Calculated properties

RPBE on rescaled r2SCAN geometries gives S trapped at a vacancy in Ta [Im-3m] (S next to 5 Ta, including the vacancy's formation, S taken from S2 gas) (remark: not checked against measurements) a solution energy without ZPE correction of -0.14 eV and a ΔE_sol (with r2SCAN ZPE correction) of -0.12 eV. r²SCAN gives O vacancy in the vicinity of the a-InGaZnO4/a-SiO2 interface (5.6 Å into the amorphous SiO2 from interface 1, at a site bonded to 2 Si) (remark: one site in one model; one charge is only metastable; a lower state of another sort isn't counted; not converged with the cell's size; the same calculation in HSE06 missed its lab check) an E(+2/+1) − EV, with EV of amorphous InGaZnO4 of 2.42 eV. ωB97X-V predicts that the gas-phase oxidative addition Ru(cymene) + HBr → RuH(cymene)Br (cymene: p-cymene) has a first reactant's Hirshfeld charge on ruthenium of 0.19 e. harmonic transition-state theory on rev-vdW-DF2 gives the loss of one Cl atom from adsorbed RhCl(PF3)2 to the Rh(111) surface, leaving Rh(PF3)2* and Cl*, at a boron precoverage of 23.5 atoms per nm² (1.57 nm² cell) (remark: this method missed its lab check on clean surfaces' barriers; the surface itself rearranges; a bond is so stretched that an adsorbate may be little more than its pieces; the layer rearranges into a higher form than its reference, and a lower one may exist; it may split as it lands; the layer has a lower arrangement that the search missed; the search may have missed a lower arrangement of the layer; no saddle, and the path may rise further; may be too fast, as any rise to the separated fragments isn't counted) a log10 of the forward rate coefficient in s⁻¹ at 200 °C of 10.4, a log10 of the forward rate coefficient in s⁻¹ at 300 °C of 10.7 and a log10 of the forward rate coefficient in s⁻¹ at 400 °C of 10.9. LC-ωPBE predicts that trivalent Si center back-bonded to two Si atoms and one O atom near the Si(001)/HfSiO4 interface (0.7 Å into the Si from interface 1, the upper (001) face of Si against HfSiO4, total charge 0, reaction: Si• + H2O → Si-OH + H) (remark: one path at one site in one model; the released atom ends up bonded, not free; more than one step, with one saddle converged; not checked against measurements) has a reverse barrier of 1.33 eV. RPBE ΔSCF on r2SCAN+rVV10 geometries predicts that an O atom (bonded to H and C, and to W of the surface) of intact adsorbed CF3COOH on bare W(110) (coverage 0.88 per nm²) (remark: its lab check passed, but had no case like this) has an O 1s core-level binding energy (CLBE, Fermi-level reference, aligned to one measured peak) of 533.50 eV. detailed balance with unit sticking on r2SCAN+rVV10//rev-vdW-DF2 gives Al(CH3CH(CH2)CH3)2(Me-amd) adsorbed on Al/Ru-terminated RuAl(110) (Me-amd: N,N'-dimethylacetamidinate) (remark: the same calculation in rev-vdW-DF2 missed its lab check on binding energies; the slab's lower magnetic state isn't used) a base-10 logarithm of the desorption rate constant in s⁻¹ at 200 °C of -11.6, a base-10 logarithm of the desorption rate constant in s⁻¹ at 300 °C of -5.8 and a base-10 logarithm of the desorption rate constant in s⁻¹ at 400 °C of -1.7. r²SCAN gives an O atom (bonded to 3 Ga; to 2 Ga and 1 Zn without the defect; 2.55 Å from the defect) at interstitial H (charge -1; as H on metal; nearest metals Ga at 1.6 Å, Ga at 2.1 Å, Ga at 2.5 Å, Ga at 3.0 Å and Ga at 3.7 Å) in non-crystalline Ga-Zn oxide of metal composition Ga:Zn = 5:1 (remark: not checked against measurements; a learned potential made the glass; usually not the lowest form at this charge; includes a lasting rearrangement of the glass; without the cell's charged background, about 0.2 eV higher per unit of positive charge; with the core hole its sign may differ) an O 1s XPS binding energy shift (initial-state approximation) referenced to the mean of all O sites in the defect-free film of -0.02 eV and an initial-state O 1s core-level binding energy shift relative to the same atom in the defect-free structure of 0.02 eV. r²SCAN gives O vacancy with added Cl near the amorphous HfO2/amorphous SiO2 interface (1.2 Å into the amorphous HfO2 from interface 1) (remark: one site in one model; a nearby site is lower; a lower state of another sort isn't counted; a lower structure may be missing; includes a wider rearrangement of the stack; not checked against measurements) a Cl binding energy with EF at the valence band edge of a-HfO2 (free-atom reference, positive = bound) of 2.00 eV and a chlorine binding energy (positive when bound, relative to the free atom) for a midgap Fermi level in amorphous HfO2 of 4.22 eV. r²SCAN predicts that a Ga atom (bonded to 5 O; 2.84 Å from the defect) at an O vacancy holding one H (charge -1; as H on metal; the missing O was bonded to 1 In and 2 Zn; nearest metals Zn at 1.2 Å, In at 1.8 Å, Zn at 2.0 Å, Zn at 3.2 Å and Zn at 3.3 Å) in amorphous In-Ga-Zn oxide (In:Ga:Zn = 2:1:3) (remark: not checked against measurements; a learned potential made the glass; it may ionize in a larger cell; metals trap two of the electrons, and in HSE06 such forms are almost never as stable as charge +1; without the cell's charged background, about 0.2 eV higher per unit of positive charge; with the core hole its sign may differ) has a Ga 1s XPS binding energy shift (initial-state approximation) referenced to the mean of all Ga sites in the defect-free film of 0.20 eV and an initial-state Ga 1s core-level binding energy shift relative to the same atom in the defect-free structure of 0.02 eV. ωB97M-V/SMD//B3LYP-D4 gives the aqueous-phase oxidation of In(OH)2(H2O)-PH2 (a model cluster for InP) with H2O2 at the In-P bond (2 further explicit waters, etchant at 1 mol/L, multistep oxidation) (remark: this method missed its lab check; includes the metal's uptake of water; the metal may hold too few waters) a Gibbs energy of the fourth intermediate relative to the separated reactants (with the bond whole and a new group other than water on the metal after the oxidant has split, 25 °C) of -313.0 kJ/mol, a free energy of TS5 (2 H transfers) relative to isolated reactants at 25 °C of -291.4 kJ mol⁻¹, a Gibbs energy of the fifth intermediate relative to the separated reactants (with the bond whole and a new group other than water on the metal after the oxidant has split, 25 °C) of -318.7 kJ/mol, a Gibbs energy of the sixth transition state relative to the separated reactants (In-P breaks and H transfer, 25 °C) of -278.4 kJ/mol and a ΔGPC relative to isolated reactants (T = 25 °C) of -424.8 kJ mol⁻¹. rev-vdW-DF2 predicts that an ordered monolayer of the carboxylic acid C19H38O2 (R-COOH → RCOO* + H*, R = octadecyl, H* on a surface anion) on clean rutile SnO2(110) slab (3.11 molecules per nm², 2 per cell) (remark: this kind of calculation missed its lab check; sensitive to the slab's thickness; such changes were mostly too negative) has a work function change upon coating (vacuum level shift, no band bending) of -1.73 eV. r2SCAN+rVV10 predicts that the reaction O-H* + O-Si(SiCl3)Cl2* → (O)2Si(SiCl3)Cl* + HCl (later ligand exchange; following O-H* + Si2Cl6 → O-Si(SiCl3)Cl2* + HCl; the grafted Si is bonded to two O and one OH of the surface; SiCl3 = trichlorosilyl) on hydroxylated monoclinic HfO2 (001) with a bridging OH density of 7.6 nm⁻² (1.06 nm² cell) (remark: this method missed its lab check on barriers; the path ends above the lowest product, and the step's own rise may be far lower; the products lie above the transition state; the saddle covers only part of the step; the saddle may be that of another motion) has an effective barrier with desorption included (largest climb from any state to a later one along the reaction path) of 2.20 eV. r2SCAN ΔSCF predicts that an O atom (neighbours Ga at 1.83 Å (which has 4 O), Zn at 1.92 Å (4 O), Zn at 2.03 Å (4 O), Zn at 2.14 Å (3 O); 2.46 Å from the defect) at an O vacancy (charge 0; the missing O was bonded to 1 Ga and 2 Zn; nearest metals Zn at 1.6 Å, Zn at 1.6 Å, Ga at 2.4 Å, Zn at 2.7 Å and Zn at 2.8 Å) in non-crystalline Ga-Zn oxide of metal composition Ga:Zn = 1:5 (remark: not checked against measurements; a learned potential made the glass) has an EB(O 1s) − ⟨EB(O 1s, defect-free film)⟩ of 0.60 eV. r²SCAN predicts that a Zn atom (bonded to 4 O; 2.47 Å from the defect) at interstitial H (charge +1; as a hydroxyl; nearest metals Zn at 2.5 Å, Zn at 2.5 Å, In at 2.6 Å, Zn at 2.9 Å and Zn at 2.9 Å) in non-crystalline In-Zn oxide of metal composition In:Zn = 1:1 (remark: not checked against measurements; a learned potential made the glass; without the cell's charged background, about 0.2 eV higher per unit of positive charge; with the core hole its sign may differ) has a Zn 1s XPS binding energy shift (initial-state approximation) referenced to the mean of all Zn sites in the defect-free film of 0.03 eV and an initial-state Zn 1s core-level binding energy shift relative to the same atom in the defect-free structure of 0.33 eV. ωB97M-V/C-PCM//B3LYP-D4 predicts that Si–N bond cleavage in water of the SiON model cluster Si(OSiH3)2(NH2)–NHSiH3 by two equivalents of HF (3 further explicit waters, etchant at 1 mol/L, its parts already together, associative path) (remark: this method missed its lab check) has a ΔG of the reactant complex vs. separated reactants (25 °C) of 9.9 kJ mol⁻¹, a Gibbs free energy difference ΔG at 25 °C of transition state 1 (Si-F formation accompanied by H transfer) with respect to the sum of the isolated reactants of 14.0 kJ mol⁻¹, a relative Gibbs energy of intermediate 1 (adduct, 25 °C, separated reactants = 0) of -21.4 kJ mol⁻¹, a Gibbs energy ΔG at 25 °C of transition state 2 (2 hydrogen transfers) referenced to infinitely separated reactants of -1.1 kJ mol⁻¹, a ΔG(IM2) relative to isolated reactants (adduct, T = 25 °C) of -10.3 kJ mol⁻¹ and a free energy of adduct intermediate IM3 with respect to the isolated reactants at 25 °C of -74.8 kJ mol⁻¹. rev-vdW-DF2//r2SCAN+rVV10 predicts that the reaction O-H* + Si2Cl6 → O-Si(SiCl3)Cl2* + HCl (first ligand exchange; SiCl3 = trichlorosilyl) on hydroxylated monoclinic ZrO2 (-111) with a bridging OH density of 4.5 nm⁻² (1.33 nm² cell) (remark: not checked against measurements) has a ΔE from infinitely separated reactants to infinitely separated products of -1.11 eV and a ΔE_rxn (separated reactants → separated products, best site found) of -1.26 eV. RPBE on rescaled r2SCAN geometries predicts that decohesion at a (001) layer of aluminum atoms substituting for molybdenum in MoSi2 [I4/mmm] (C11b structure, 2.44 Al per nm² or 1 per 4 primitive cells of the plane, neutral cell, cut between atomic planes 1.33 Å apart, with Si outermost on both sides) (remark: not checked against measurements) has a segregation energy per Al atom from the bulk to the relaxed fracture surface (negative for an embrittler) of -1.74 eV, a relative change in relaxed cleavage energy compared with the pristine crystal of -15.4 % and a Griffith work of fracture after relaxation (both fracture surfaces together) of 3.68 J/m². ωB97X-D3(BJ) gives gaseous SeMe(OtBu)⁺ (doublet, cation of: (tert-butoxo)(methyl)selenium) a zero-point vibrational energy (ZPVE) of 4.460 eV. binary-encounter-Bethe (BEB) theory on G0W0 levels//ωB97X-D3(BJ) gives gaseous SiBr(OMe)3 (name: bromotrimethoxysilane) (remark: not checked against measurements) a total ionisation cross section σ_ion for 12 eV electrons of 0.400 Å², a total ionisation cross section σ_ion for 15 eV electrons of 2.40 Å², a total ionisation cross section σ_ion for 20 eV electrons of 6.69 Å², a total ionisation cross section σ_ion for 30 eV electrons of 13.3 Å², a total ionisation cross section σ_ion for 50 eV electrons of 19.1 Å² and a total ionisation cross section σ_ion for 70 eV electrons of 20.6 Å². r2SCAN+rVV10 on rev-vdW-DF2 geometries gives an ordered monolayer of the phosphonic acid C12H24F3O3P (R-PO(OH)2 → RPO3H* + ½ H2, R = 12,12,12-trifluorododecyl) on bare Au(111) (3.43 molecules per nm², 1 per cell) (remark: not checked against measurements; without the herringbone reconstruction) an energy of reaction per attached molecule starting from the unfunctionalised substrate and the gas (negative if downhill) of -1.54 eV and a work function Φ of the uncoated substrate of 5.26 eV. r²SCAN gives Ag at the coincidence interface of Mo(110) with N-terminated WC-type TaN(0001) (substituting on the most open Mo site, one solute atom per 1.05 nm², matched at 15:14 surface cells, rotated by 0.4°, TaN strained by 1.4% and -0.7%) (remark: not checked against measurements; an idealized interface, with no sites tried inside the TaN) a segregation energy relative to a substitutional site in bulk Mo (negative = favorable segregation) of -0.34 eV. r²SCAN gives an O atom (bonded to 1 In and 3 Zn; 3.03 Å from the defect) at an O vacancy holding two H (charge 0; as two H on metals; the missing O was bonded to 1 In, 1 Ga and 2 Zn; nearest metals In at 2.1 Å, Zn at 2.1 Å, Zn at 2.1 Å, Ga at 2.5 Å and Zn at 3.4 Å) in amorphous InGaZnO_x (In/Ga/Zn molar ratio 1/1/2) (remark: such values missed their lab check; a learned potential made the glass) a ¹⁷O quadrupole coupling constant (C_Q) of 4.17 MHz and a quadrupolar asymmetry parameter ηQ of 0.27. r2SCAN+rVV10//rev-vdW-DF2 predicts that the reaction CH3CH(CH3)NCCH3* → CH3C(CH3)NCCH3* + H* on Al-terminated NiAl(100) (remark: the same calculation in rev-vdW-DF2 missed its lab check) has an energy barrier for the surface reaction from the adsorbed initial state of 0.91 eV.